Calculations on the gas-phase ion-pair formation e⁻ + SiH(NsBu2) → Si(NsBu2)⁺ + H⁻ + e⁻ with ωB97M-V//ωB97X-D3(BJ) (remark: not checked against measurements) yield a thermochemical threshold at 0 K of 8.12 eV. Calculations on the gas-phase dissociative electron attachment e⁻ + TaMeCl → TaCl + CH3⁻ with PBE0-D3(BJ)//ωB97X-D3(BJ) (remark: not checked against measurements; includes a large, rough spin-orbit shift; a ground state's spin is unsure) yield a thermochemical threshold at 0 K of 3.27 eV. With PBE0-D3(BJ)//ωB97X-D3(BJ), we obtain for the polar dissociation of an isolated CH2CHO molecule to HCO⁺ and CH2⁻ by electron impact (parent molecule: vinoxy radical) (remark: not checked against measurements) a thermochemical threshold at 0 K of 12.15 eV. With PBE0-D3(BJ)//ωB97X-D3(BJ), we obtain for the gas-phase dissociative ionization e⁻ + AlH(OSiMe3) → Al(OSiMe3)⁺ + H + 2 e⁻ (remark: not checked against measurements) a thermochemical threshold at 0 K of 9.91 eV. Calculations on the gas-phase ion-pair formation e⁻ + FeCpH → FeCp⁺ + H⁻ + e⁻ with B2GP-PLYP-D3(BJ)//ωB97X-D3(BJ) (remark: not checked against measurements) yield a thermochemical threshold at 0 K of 9.21 eV. With B2GP-PLYP-D3(BJ)//ωB97X-D3(BJ), we obtain for the electron-attachment-induced fragmentation of vapor-phase TiBr3 into TiBr2⁻ and neutral Br (remark: not checked against measurements; a ground state's spin is unsure) a thermochemical threshold at 0 K of 2.46 eV. Calculations on the dissociative attachment process e + NiClBr → Cl⁻ + NiBr in the gas phase with ωB97M-V//ωB97X-D3(BJ) (remark: not checked against measurements) yield a thermochemical threshold at 0 K of 0.06 eV. Calculations on the gas-phase dissociative ionization e⁻ + IrMe → Ir + CH3⁺ + 2 e⁻ with CCSD(T)//ωB97X-D3(BJ) (remark: not checked against measurements) yield a thermochemical threshold at 0 K of 12.67 eV. With ωB97M-V//ωB97X-D3(BJ), we obtain for the gas-phase dissociative ionization e⁻ + BCl(NMe3) → BCl + NMe3⁺ + 2 e⁻ (remark: not checked against measurements) a thermochemical threshold at 0 K of 8.23 eV. With CCSD(T)//ωB97X-D3(BJ), we obtain for the gas-phase dissociative electron attachment e⁻ + disilazane → NSi2H6⁻ + H (remark: not checked against measurements) a thermochemical threshold at 0 K of 1.67 eV. Calculations on gas-phase Cl⁺ formation via e⁻ + CCl → C + Cl⁺ + 2e⁻ with CCSD(T)//ωB97X-D3(BJ) (remark: not checked against measurements) yield a thermochemical threshold at 0 K of 16.97 eV. Calculations on the dissociative (e,2e) reaction of gas-phase SiHFCl2 leading to neutral SiHFCl and the Cl⁺ ion with r2SCAN-D4//ωB97X-D3(BJ) (remark: not checked against measurements) yield a thermochemical threshold at 0 K of 17.79 eV. With ωB97M-V//ωB97X-D3(BJ), we obtain for the dissociative (e,2e) reaction of gas-phase VS2 leading to neutral VS and the S⁺ ion (remark: not checked against measurements; unsure, as CCSD(T) disagrees) a thermochemical threshold at 0 K of 14.19 eV. With ωB97M-V//ωB97X-D3(BJ), we obtain for the polar dissociation of an isolated CrOCl2 molecule to CrCl2⁺ and O⁻ by electron impact (remark: not checked against measurements; unsure, as CCSD(T) disagrees) a thermochemical threshold at 0 K of 12.72 eV. With PBE0-D3(BJ)//ωB97X-D3(BJ), we obtain for O-atom loss on electron ionization of gaseous SO2 (products: SO⁺ + O + 2 e⁻) (remark: not checked against measurements) a thermochemical threshold at 0 K of 15.84 eV. Calculations on the gas-phase dissociative ionization e⁻ + CF3SH → CF2SH⁺ + F + 2 e⁻ (parent molecule: trifluoromethanethiol) with r2SCAN-D4//ωB97X-D3(BJ) (remark: not checked against measurements) yield a thermochemical threshold at 0 K of 12.67 eV. Calculations on the gas-phase dissociative electron attachment e⁻ + SeMe(iPr) → Se(iPr) + CH3⁻ with CCSD(T)//ωB97X-D3(BJ) (remark: not checked against measurements) yield a thermochemical threshold at 0 K of 2.59 eV. Calculations on the gas-phase ion-pair formation e⁻ + Co(allyl) → Co⁺ + allyl⁻ + e⁻ with PBE0-D3(BJ)//ωB97X-D3(BJ) (remark: not checked against measurements) yield a thermochemical threshold at 0 K of 8.95 eV. With r2SCAN-D4//ωB97X-D3(BJ), we obtain for the electron-attachment-induced fragmentation of vapor-phase SnO(OH)2 into Sn(OH)2⁻ and neutral O (remark: not checked against measurements) a thermochemical threshold at 0 K of 1.93 eV. With ωB97M-V//ωB97X-D3(BJ), we obtain for the gas-phase dissociative ionization e⁻ + GaMe3(NCMe) → GaMe2(NCMe) + CH3⁺ + 2 e⁻ (NCMe: acetonitrile) (remark: not checked against measurements) a thermochemical threshold at 0 K of 13.06 eV. Calculations on the gas-phase ion-pair formation e⁻ + TiMe3 → TiMe2⁺ + CH3⁻ + e⁻ with r2SCAN-D4//ωB97X-D3(BJ) (remark: not checked against measurements) yield a thermochemical threshold at 0 K of 9.47 eV. With B2GP-PLYP-D3(BJ)//ωB97X-D3(BJ), we obtain for the gas-phase dissociative electron attachment e⁻ + c-C5HF7 → C5HF6⁻ (SMILES F[C]1C(F)=CC(F)(F)C1(F)F) + F (parent molecule: 1,3,3,4,4,5,5-heptafluorocyclopentene) (remark: not checked against measurements) a thermochemical threshold at 0 K of 2.27 eV. With B2GP-PLYP-D3(BJ)//ωB97X-D3(BJ), we obtain for Cl-atom loss on electron ionization of gaseous InCl2(NH3) (products: InCl(NH3)⁺ + Cl + 2 e⁻) (remark: not checked against measurements) a thermochemical threshold at 0 K of 10.37 eV. Calculations on the gas-phase dissociative electron attachment e⁻ + TaF4(NHMe) → TaF3(NHMe)⁻ + F with r2SCAN-D4//ωB97X-D3(BJ) (remark: not checked against measurements) yield a thermochemical threshold at 0 K of 5.14 eV. Calculations on the gas-phase dissociative ionization e⁻ + BH2(SMe) → BH2⁺ + SMe + 2 e⁻ with B2GP-PLYP-D3(BJ)//ωB97X-D3(BJ) (remark: not checked against measurements) yield a thermochemical threshold at 0 K of 12.88 eV. Calculations on the gas-phase dissociative electron attachment e⁻ + SnH2(iPr) → SnH(iPr)⁻ + H with PBE0-D3(BJ)//ωB97X-D3(BJ) (remark: not checked against measurements) yield a thermochemical threshold at 0 K of 0.93 eV. With r2SCAN-D4//ωB97X-D3(BJ), we obtain for the dipolar dissociation (DD) channel e + CrS3 → S⁻ + [CrS2]⁺ + e (gas phase, rearranged cation) (remark: not checked against measurements) a thermochemical threshold at 0 K of 8.56 eV. With r2SCAN-D4//ωB97X-D3(BJ), we obtain for the reaction GeF4(PH3)(g) + e⁻ → GeF4(g) + PH3⁺(g) + 2e⁻ (remark: not checked against measurements) a thermochemical threshold at 0 K of 9.84 eV. Calculations on dissociative electron ionisation of an isolated VO(NH2) molecule into VO⁺, neutral NH2 and 2 outgoing electrons with CCSD(T)//ωB97X-D3(BJ) (remark: not checked against measurements; some of this molecule's thresholds have a large triples correction) yield a thermochemical threshold at 0 K of 10.68 eV. Calculations on the dissociative attachment process e + PO2Br → O⁻ + POBr in the gas phase with ωB97M-V//ωB97X-D3(BJ) (remark: not checked against measurements) yield a thermochemical threshold at 0 K of 3.35 eV. Calculations on the polar dissociation of an isolated CoClBr molecule to CoBr⁺ and Cl⁻ by electron impact with r2SCAN-D4//ωB97X-D3(BJ) (remark: not checked against measurements; an electronic state is unsure) yield a thermochemical threshold at 0 K of 9.20 eV. With r2SCAN-D4//ωB97X-D3(BJ), we obtain for the ion-pair dissociation channel e⁻ + C2F6 → CF3⁻ + CF3⁺ + e⁻ (gas phase) (parent molecule: hexafluoroethane) (remark: not checked against measurements) a thermochemical threshold at 0 K of 11.40 eV.